First-principles data

Ru(PF3) on P/Ru(0001) at an P precoverage of 5.9 atoms/nm² (surface cell area 1.02 nm²) was studied in r²SCAN+rVV10//rev-vdW-DF2 (remark: the same calculation in rev-vdW-DF2 missed its lab check on clean surfaces; the surface itself rearranges; a bond is so stretched that an adsorbate may be little more than its pieces; a ligand is bound by another atom than usual), where its change in E_ads with respect to the pristine surface (positive = less strongly bound) equals -0.80 eV.

Within r²SCAN+rVV10//rev-vdW-DF2, CH2CH2I adsorbed on Mo(110) already carrying 2.7 CH2CHCH2 adsorbates per square nanometre (surface cell area 1.12 nm²) (remark: the same calculation in rev-vdW-DF2 missed its lab check on clean surfaces; an adsorbed state may be short-lived) is found to have a change in E_ads with respect to the pristine surface (positive = less strongly bound) of 0.05 eV.